Crystal & Symmetry & Theory & Remark & Formation energy [eV per atom] \\
\hline
AuLi$_2$Sn$_3$Sr$_3$ & R32, #155 & HSE06 & - & -0.61 \\
In5AlN4P2 & P3m1 & PBEsol & - & -0.06 \\
SrZn2 & P63/mmc & SevenNet-0 (machine-learned potential) & - & -0.20 \\
SeTe$_3$Zr$_2$ & Cm, #8 & vdW-DF3-opt2 & - & -0.98 \\
HBiSe2O6 & Cmc2_1 & r2SCAN+D3(BJ) & - & -0.98 \\
NiPt$_2$ & I4$_1$/amd, #141 & MS-B86bl & doubtful: it includes the strain energy of another functional's geometry & -0.08 \\
Al$_2$CuSc$_3$ & P4/mmm, #123 & HSE06 & doubtful: it includes the strain energy of another functional's geometry & -0.43 \\
AuScSn & P$\bar{6}$2m, #189 & vdW-DF3-opt2 & doubtful: it includes the strain energy of another functional's geometry & -0.65 \\
CaIrTa & P4/nmm, #129 & BEEF-vdW & doubtful: it includes the strain energy of another functional's geometry & -0.39 \\
In$_5$Pt$_4$Rh$_2$Sn$_3$ & Pm, #6 & PET-OMat-S (machine-learned potential) & - & -0.41 \\
Al$_3$Ga$_6$InP$_{10}$ & P1, #1 & PBEsol & - & -0.43 \\
Pt$_2$TaV & C2/m, #12 & SevenNet-0 (machine-learned potential) & - & -0.67 \\